GaN, Li on the Ga site neighboring In on the Ga site, charge -2, atom: N with 2 Ga at 1.87 Å, 1 Li at 2.00 Å and 1 In at 2.06 Å, 2.0 Å from the defect by r²SCAN → N Bader charge q (ground state) -1.62 e, defect-induced change in the Bader charge on nitrogen -0.01 e